Computed values

Q: What does harmonic transition-state theory on rev-vdW-DF2 give for the surface reaction N2O* → N2* + O* over Mo(110) in the presence of 2.3 adsorbed acac groups per nm² (1.75 nm² cell, acac: acetylacetonate) (remark: this method missed its lab check on clean surfaces' barriers; the layer has a lower arrangement that the search missed; the layer rearranges into a higher form than its reference, and a lower one may exist)?
A: The log10 of the reaction probability per collision from the gas (300 °C, if the layer doesn't block it) is 0.0.